Simulation summary

At the HSE06 level, K2Sn2AsSb (space group P3m1) ([1-100] axis strained uniaxially by -1%) (remark: doubtful: the step to a band edge, which was taken from another method's bands, may not hold here) shows a computed VBM–CBM gap of 0.46 eV.
According to PBE, TiSiN2O (space group Cc) has a computed VBM–CBM gap of 2.37 eV.
At the LDA level, Cu6SnGe (space group Pmm2) (+3% uniaxial strain along [001]) shows a computed VBM–CBM gap of 0.00 eV.
According to B3LYP, Pb2HfTiO6 (space group P4mm) has a computed VBM–CBM gap of 4.10 eV.
At the HSE06@PBE level, ditantalum pentoxide (space group Cmmm) (+1.6% isotropic strain within the (001) plane) shows a computed VBM–CBM gap of 3.98 eV. As measured, unstrained Ta2O5 (phase not stated) has a band gap of 3.9 eV.
At the LAK level, HfNb2TaC4 (space group R3m) (on the lattice of HfNb2VC4) shows a computed VBM–CBM gap of 0.00 eV.
According to PBE+U, copper dioxide (space group Fd-3m) (at p = 2 GPa) has a computed VBM–CBM gap of 0.00 eV.
At the PBEsol level, vacancy-ordered double perovskite rubidium hexabromostannate(IV) shows a computed VBM–CBM gap of 1.12 eV.
At the RPBE level, cinnabar-phase cadmium(II) telluride (+1.5% isotropic strain within the (10-10) plane) (remark: doubtful: so small a gap may close between the k-points) shows a computed VBM–CBM gap of 0.10 eV. Experiment gives unstrained CdTe (F-43m) a band gap of 1.45 eV (298 K).
At the r2SCAN level, SnGeSi2O8 (space group Immm) ([100] axis strained uniaxially by -2%) shows a computed VBM–CBM gap of 3.49 eV.
At the LDA (VWN) level, CdI2-type vanadous chloride (remark: not the ground state) shows a computed VBM–CBM gap of 0.73 eV.
At the PBE level, yttrium orthoscandate (space group I4/mcm) shows a computed VBM–CBM gap of 3.01 eV. Experiment gives YScO3 (amorphous) a band gap of 6.0 eV (film).